Calculated properties

Calculations on CuAu-I In0.5Al0.5As with hybrid DFT (HSE06) yield a calculated direct gap E_g^dir of 1.53 eV and a calculated band gap with SOC of 1.42 eV.